First-principles data

At the DFT (r2SCAN) level, a substitutional carbon impurity at the germanium site (site 4 of 5) in ordered Si0.125Ge0.875 [Amm2, #38] (1-in-28 replacement) shows a calculated gap between filled and empty levels of 0.000 eV.
At the LAK level, a two-dimensional structure of Cd2AsBr [R3m, #160] (number of layers: 3) (remark: doubtful) shows a work function of 4.50 eV.
At the DFT (r2SCAN) level, a neutral Ir-on-Pt antisite in Ir2PtNiSi4 [Pm] (32-atom cell) shows a density of states within about 0.4 eV of the Fermi level of 0.209 states/eV per atom.
At the SevenNet-l3i5 (machine-learned potential) level, ordered GaAl0.5In0.5O3 [R3, #146] shows a bulk modulus of 188 GPa.
At the SevenNet-0 (machine-learned potential) level, a neutral selenium-on-germanium antisite in a sheet of GeSb2Se4 (28-site supercell, all Δμ = 0 relative to the elemental phases) (remark: doubtful: it includes the strain energy of another functional's geometry) shows a formation energy of 1.04 eV.
At the DFT-PBE level, a neutral Si vacancy in Si3P4 [I-43d] (28-atom cell) shows a mean outward shift of the defect site's first shell of neighbours of -0.488 Å and a largest shift of a host atom of 1.137 Å.
At the DFT-PBEsol level, a neutral In vacancy in InAlCTe [R3m] (28-atom cell) shows a largest shift of a host atom of 0.277 Å.
At the DFT (r2SCAN) level, the (11-20) surface of Mo3CrN4 [P-6m2] (5.6 Å film) (remark: doubtful) shows a surface energy of 2.39 J/m².
At the DFT-PBEsol level, titanium(IV) oxide-B shows a calculated band gap of 2.79 eV. Experiment gives TiO2 (C2/m) a band gap of 3.0 eV (TiO2 (B), n-type).
According to DFT-PBEsol, ordered Al0.75Ga0.25As [P-43m, #215] has a shear modulus (Hill average) of 40.17 GPa, a Young's modulus (Hill average) of 101.5 GPa, an energy of mixing from GaAs and AlAs in the F-43m structure of 3.185 meV/atom, a Poisson's ratio (Hill average) of 0.264, a Vickers hardness (empirical estimate) of 6.066 GPa and a longitudinal speed of sound in a polycrystal of 5.534 km/s.
At the DFT (r2SCAN) level, a substitutional sulfur impurity at the selenium site in CrNiSe2 [P-3m1, #164] (1-in-18 replacement) shows a density of states within about 0.4 eV of the Fermi level of 0.328 states/eV per atom, a spin polarisation near the Fermi level of 83.83 %, a net spin moment of the cell of 18.01 μB and a largest spin moment on one atom of 3.036 μB.
At the DFT-PBE level, Y4Ti3NiO12 [P-1, #2] (remark: not the ground state) shows a density of 5.374 g/cm³, a mean distance to the nearest neighbour of 2.048 Å, a lattice constant a of 5.308 Å, a lattice constant b of 5.691 Å, a lattice constant c of 7.673 Å and a mean distance from Ti to its 6 nearest neighbours of 2.014 Å.
At the MACE-MPA-0 (machine-learned potential) level, the (010) surface of Na2Au2TeSe [Amm2] (4.7 Å film) (remark: doubtful) shows a surface energy of 0.25 J/m².
According to vdW-DF-C09, Ge substituting for Si in β-Y2Si2O7 [C2/m] (1 in 6) (remark: doubtful: it includes the strain energy of another functional's geometry) has a substitution energy of 3.86 eV.
At the SevenNet-0 (machine-learned potential) level, YScTaNbO8 [P2, #3] shows a bulk modulus of 138 GPa.
At the DFT-PBEsol level, SrFePdGe2 [I-4m2, #119] shows a magnetic moment of 0.40 μB per atom.
At the WC level, ordered CdSe0.5Te0.5(100) [P4/nmm, #129] (4.2 Å thick) shows an electron affinity of 4.03 eV.
According to DFT-PBE, the (11-20) surface of Al2PAs [P3m1] (9.9 Å film) has a surface energy of 0.70 J/m².
According to DFT (r2SCAN), a substitutional germanium impurity at the antimony site (next to 4 Al) in GaAl5P4Sb2 [P1, #1] (1-in-4 replacement) has a lattice constant a of 3.909 Å, a lattice constant b of 6.635 Å, a lattice constant c of 10.66 Å, a mean distance from the doped site to its 4 nearest neighbours of 2.437 Å and a change in volume per atom of -2.369 %.
According to DFT-PBE, a substitutional arsenic impurity at the sulfur site in B3 calcium monosulfide (1-in-16 replacement) has a net spin moment of the cell of 0.995 μB and a largest spin moment on one atom of 0.325 μB.
At the PET-OMat-S (machine-learned potential) level, a neutral missing nickel atom in ScNi2 [Fd-3m, #227] (supercell size: 24 atoms, chemical potential limit: Ni-rich) shows a formation energy of 2.10 eV.
At the HSE06@PBE level, InGa2N3(010) [Cm, #8] (15.0 Å thick) shows a calculated band gap of 1.66 eV.
At the DFT-PBEsol level, TiCrN2 [P4/mmm] shows a formation energy of -1.26 eV per atom.
At the DFT-PBEsol level, InAlN2 [P3m1] shows a calculated widest gap near the Fermi level of 0.640 eV and a calculated gap between filled and empty levels of 0.640 eV. As measured, Al0.5In0.5N (alloy, wurtzite, P63mc) has an optical gap of 2.56 eV (film, sputtered on sapphire, degenerate n-type 10^20-10^21 cm-3, Burstein-Moss shifted).